[r2SCAN] Fe3 Ni1 Ti4 (Pmmm, no. 47): states at the Fermi level per eV per atom of its element (Ti 3d) = 0.44, states at the Fermi level per eV per atom of its element (Fe 3d) = 0.41, states at the Fermi level per eV per atom of its element (Ni 3d) = 0.44
[r2SCAN] Au1 In2 Na1 (Cmcm, no. 63): colour CIELAB (L*) = 82, colour CIELAB (a*) = 2, colour CIELAB (b*) = 1, colour CIELAB (C*) = 2
[r2SCAN] Ac1 Br1 La2 O4 (P4/mmm, no. 123): mean Bader charge (La) = 2.04 e, mean Bader charge (Ac) = 2.27 e, mean Bader charge (O) = -1.38 e, mean Bader charge (Br) = -0.83 e
[r2SCAN+U] CaV2(PO4)3 (C2): nearest neighbours (P–O) = 1.51 Å, nearest neighbours (V–O) = 1.86 Å, nearest neighbours (Ca–O) = 2.34 Å